Simulation summary

reaction Rh(EtCp)(cod)* + O* → Rh(cyclo[C(CHCH3)CHCHCHCH])(cod)* + OH* on Rh(111) precovered with 7.6 O per nm², 1.57 nm² cell, cod: 1,5-cyclooctadiene | rev-vdW-DF2 (remark: this method missed its lab check on clean surfaces' barriers; includes a transfer of charge that depends on the cell, and is probably overstated; the layer has a lower arrangement that the search missed; the search may have missed a lower arrangement of the layer; a lower minimum lies just before the saddle) | activation barrier from reactants adsorbed at infinite separation 0.73 eV